crystal; space group; theory; result
Ag1 Rh1 Sc6; I4/mmm, tetragonal; r2SCAN; density of states at the Fermi energy 0.59 per eV per atom
Ni2 P2 Y1; I4/mmm, tetragonal; r2SCAN; "average Bader volume of Y 13.8 Å^3; average Bader volume of Ni 11.5 Å^3; average Bader volume of P 16.4 Å^3"